First-principles data

At the revPBE+D3 level, Mo (molybdenum) shows an isotropic shear modulus of 137 GPa, an isotropic Young's modulus of 355 GPa, an isotropic Poisson's ratio of 0.293, an elastic constant C11 of 511 GPa, an elastic constant C12 of 174 GPa and an elastic constant C13 of 174 GPa. Measurements on Mo (Im-3m) find a shear modulus of 126 GPa (bcc), a Young's modulus of 320 GPa (bcc, 293 K), a Poisson's ratio of 0.307, a C11 of 465 GPa (bcc, single crystal) and a C12 of 176 GPa (bcc, single crystal, 298 K).
According to HSE06+D3, smithsonite (ZnCO3) [R-3c] has an isotropic shear modulus of 59.5 GPa, an isotropic Young's modulus of 156 GPa, an isotropic Poisson's ratio of 0.311, an elastic constant C11 of 275 GPa, an elastic constant C12 of 122 GPa and an elastic constant C13 of 84.8 GPa.
At the revPBE+D3 level, tetragonal CeCoIn5 [P4/mmm, No. 123] shows an isotropic shear modulus of 47.4 GPa, an isotropic Young's modulus of 118 GPa, an isotropic Poisson's ratio of 0.241, an elastic constant C11 of 140 GPa, an elastic constant C12 of 39.3 GPa and an elastic constant C13 of 45.8 GPa.
At the BEEF-vdW level, chalcopyrite-type zinc germanium phosphide shows an isotropic shear modulus of 48.3 GPa, an isotropic Young's modulus of 118 GPa, an isotropic Poisson's ratio of 0.224, an elastic constant C11 of 116 GPa, an elastic constant C12 of 47.5 GPa and an elastic constant C13 of 49.9 GPa.